When B2 SrTe is calculated with PBEsol, the onset of strong absorption (10 per μm) is 1.754 eV, the reflectance at 589 nm is 30.61 %, the refractive index at 589 nm is 3.316, the extinction coefficient at 589 nm is 0.700, the refractive index at 193 nm is 1.299 and the extinction coefficient at 193 nm is 2.351. In the lab, SrTe (Fm-3m) shows a refractive index of 2.408 (at 589 nm). When Li9NO3 in Pm-3m is calculated with HSE06, the onset of strong absorption (10 per μm) is 5.284 eV, the reflectance at 589 nm is 7.339 %, the refractive index at 589 nm is 1.743, the extinction coefficient at 589 nm is 0.000, the refractive index at 193 nm is 2.028 and the extinction coefficient at 193 nm is 0.365. We ran PBEsol on Sr5Ge3O8 in I4mm and found that its onset of strong absorption (10 per μm) is 2.001 eV, its reflectance at 589 nm is 28.71 %, its refractive index at 589 nm is 3.146, its extinction coefficient at 589 nm is 0.679, its refractive index at 193 nm is 2.119 and its extinction coefficient at 193 nm is 1.027. We ran HSE06 on CsBaP in F-43m and found that its onset of strong absorption (10 per μm) is 2.362 eV, its reflectance at 589 nm is 25.03 %, its refractive index at 589 nm is 2.976 and its extinction coefficient at 589 nm is 0.267. When Ga₂Al₂NAs₃ in P-4m2 (+0.75% biaxial strain parallel to (001)) is calculated with GAM, the onset of strong absorption (10 per μm) is 1.667 eV, the reflectance at 589 nm is 31.32 %, the refractive index at 589 nm is 3.373, the extinction coefficient at 589 nm is 0.723, the refractive index at 193 nm is 1.388 and the extinction coefficient at 193 nm is 2.589. When CaMoO4 in P4/nbm is calculated with PBEsol, the onset of strong absorption (10 per μm) is 3.693 eV, the reflectance at 589 nm is 17.66 %, the refractive index at 589 nm is 2.450, the extinction coefficient at 589 nm is 0.000 and the refractive index at 193 nm is 2.418. As measured, CaMoO4 (powellite, tetragonal, I41/a) has a refractive index of 1.974 (at 589 nm). When 2H-WTe₂ in P6₃/mmc (pressurized to 2 GPa) is calculated with LDA, the onset of strong absorption (10 per μm) is 1.379 eV, the reflectance at 589 nm is 47.66 %, the refractive index at 589 nm is 4.896, the extinction coefficient at 589 nm is 1.630, the refractive index at 193 nm is 1.623 and the extinction coefficient at 193 nm is 2.148. We ran HSE06 on ScCuO3 in Pbcm and found that its onset of strong absorption (10 per μm) is 2.913 eV, its reflectance at 589 nm is 23.34 %, its refractive index at 589 nm is 2.869, its extinction coefficient at 589 nm is 0.000, its refractive index at 193 nm is 2.177 and its extinction coefficient at 193 nm is 0.630. We ran PBEsol on CdNb2O6 in C2/m (-3.6% biaxial strain in the (001) plane) and found that its onset of strong absorption (10 per μm) is 4.186 eV, its reflectance at 589 nm is 15.69 %, its refractive index at 589 nm is 2.312, its extinction coefficient at 589 nm is 0.000, its refractive index at 193 nm is 1.971 and its extinction coefficient at 193 nm is 1.356. When β-PbO (uniaxial [010] strain of +1%) is calculated with HSE06, the onset of strong absorption (10 per μm) is 3.509 eV, the reflectance at 589 nm is 18.19 %, the refractive index at 589 nm is 2.487, the extinction coefficient at 589 nm is 0.000, the refractive index at 193 nm is 1.895 and the extinction coefficient at 193 nm is 1.471. Experiment gives unstrained PbO (massicot, Pbcm) a refractive index of 2.51 (at 589 nm). We ran TPSS on HfPtS₃Te in P3m1 (uniaxial [0001] strain of +4.5%, laterally clamped) and found that its onset of strong absorption (10 per μm) is 1.352 eV, its reflectance at 589 nm is 36.16 %, its refractive index at 589 nm is 3.482, its extinction coefficient at 589 nm is 1.315, its refractive index at 193 nm is 1.877 and its extinction coefficient at 193 nm is 2.019. When TiS₂ in P6₃/mmc is calculated with r2SCAN+rVV10 (remark: doubtful: so small a gap may close between the k-points), the onset of strong absorption (10 per μm) is 1.250 eV, the reflectance at 589 nm is 26.97 %, the refractive index at 589 nm is 2.875, the extinction coefficient at 589 nm is 0.855, the refractive index at 193 nm is 1.206 and the extinction coefficient at 193 nm is 1.775. Experimentally, TiS2 (P-3m1) has a refractive index of 3.79 (at 589 nm, only one index listed). When Cs₂KSbF₆ in Fm-3m is calculated with HSE06, the onset of strong absorption (10 per μm) is 5.437 eV, the reflectance at 589 nm is 4.615 %, the refractive index at 589 nm is 1.547, the extinction coefficient at 589 nm is 0.000, the refractive index at 193 nm is 0.560 and the extinction coefficient at 193 nm is 0.624. When Sc₂MnTeO₈ in Cmmm (ferromagnetic) is calculated with LDA, the onset of strong absorption (10 per μm) is 2.475 eV, the reflectance at 589 nm is 21.44 %, the refractive index at 589 nm is 2.701, the extinction coefficient at 589 nm is 0.236, the refractive index at 193 nm is 1.841 and the extinction coefficient at 193 nm is 1.200. When NaBrF2 in R-3m (-1.2% biaxial strain in the (0001) plane) is calculated with PBEsol, the onset of strong absorption (10 per μm) is 4.969 eV, the reflectance at 589 nm is 7.448 %, the refractive index at 589 nm is 1.751, the extinction coefficient at 589 nm is 0.002, the refractive index at 193 nm is 0.867 and the extinction coefficient at 193 nm is 2.089. We ran DD-RSH-CAM on α-TeO₂ in P4₁2₁2 (+1% biaxial strain parallel to (001)) and found that its onset of strong absorption (10 per μm) is 5.064 eV, its reflectance at 589 nm is 13.59 %, its refractive index at 589 nm is 2.168, its extinction coefficient at 589 nm is 0.000, its refractive index at 193 nm is 2.661 and its extinction coefficient at 193 nm is 1.279. As measured, unstrained TeO2 (P41212) has a refractive index of 2.26 (at 633 nm).